DFT results

At the r2SCAN+rVV10 level, the (11-20) surface of Ni2In3 in P-3m1 (6.5 Å film) shows a density of states within about 0.2 eV of the Fermi level of 0.511 states/eV per atom.